r2SCAN meta-GGA run on Cs2SnF4 in Cmcm finished: closest Sn–F contact distance = 2.05 angstrom, closest Cs–F contact distance = 3.01 angstrom
r2SCAN meta-GGA run on monoclinic Nb₈C₃N₂ in No. 12 finished: closest Nb–N contact distance = 2.12 angstrom, closest Nb–C contact distance = 2.17 angstrom